According to DFT-LDA, the (11-20) surface of Pb₂SeTe (space group R-3m, no. 166) (6.6-Å-thick slab) has a surface energy of 0.62 J m⁻².

At the r2SCAN meta-GGA level, neutral O in an interstitial position (Oᵢ) in GeSi₄ (space group C2, no. 5) (30-atom supercell, Ge-rich conditions) (remark: doubtful: it includes the strain energy of another functional's geometry) shows an E_form of -2.71 eV.

At the DFT (PBEsol) level, the (10-10) surface of ZnNiTe2 (space group P-3m1) (11.0 Å film) shows a surface energy of 0.40 J m⁻².

According to DFT (PBEsol), a substitutional Zn impurity at the Al site (Zn_Al) in silver gallium aluminum oxide Ag₂GaAlO₄ (space group P-3m1, no. 164) (1 in every 4 substituted) has a net spin magnetization integrated over the cell of 0.957 Bohr magnetons and a largest local magnetic moment (spin contribution) of 0.059 Bohr magnetons.

According to DFT (PBEsol), the (100) surface of α-cristobalite-like carbon dioxide (8.2-Å-thick slab) has an ionisation energy of 9.33 eV.

At the DFT (PBE) level, a neutral In vacancy (V_In) in Pt-In-Pb compound Pt₅InPb (space group P4/mmm, no. 123) (supercell size: 28 atoms) (remark: doubtful) shows a DOS within ~0.4 eV of EF of 0.672 states/eV per atom.

At the DFT (PBEsol) level, the (100) surface of HfTiGe₂Si₂ (space group C2, no. 5) (4.3-Å-thick slab) shows a DOS within ~0.2 eV of EF of 0.618 states/eV per atom.

According to PBE+D3(BJ), a two-dimensional structure of tin copper oxide SnCuO₂ (space group P4mm, no. 99) (3 ML) (remark: doubtful) has a WF of 5.17 eV.

According to PET-OMAD-S (machine-learned potential), the (11-20) surface of cadmium germanium nitride (space group P3m1, no. 156) (8.2-Å-thick slab) has a surface energy of 0.67 J m⁻².

According to r2SCAN meta-GGA, Sb substituting for S (site 1 of 2) in LiHS (space group Pmc21) (1 in 8) has an a-axis lattice constant of 6.078 Å, a b lattice parameter of 4.153 Å, a lattice constant c of 7.896 Å, an average distance from the impurity site to its closest neighbour of 1.710 Å and a relative change in volume per atom of 6.446 %.

According to DFT (PBE), a (100) film of MnP (about 8 Å thick, with As for the outermost P) has a net spin moment of 1.17 μB/atom.

According to DFT-LDA, the (100) surface of Si₃GeSn₂ (space group Imm2, no. 44) (6.2 Å thick hydrogen-passivated film) has an ionisation energy of 4.74 eV.